Computed values

With PBEsol, we obtain for BaO$_6$SrZr$_2$ in Imm2 a formation energy of -3.4 eV atom⁻¹.